HSE06 on r2SCAN geometries predicts that an O atom (bonded to 3 In and 1 Ga; 3.99 Å from the defect) at interstitial H (charge +1; as a hydroxyl; nearest metals Ga at 2.3 Å, Ga at 2.3 Å, Zn at 2.5 Å, In at 2.9 Å and In at 3.0 Å) in InGaZnO4 in a low-density amorphous state at 5.53 g/cm³ (remark: such values missed their lab check; a learned potential made the glass; includes a lasting rearrangement of the glass) has an oxygen-17 quadrupolar coupling C_Q of -2.25 MHz.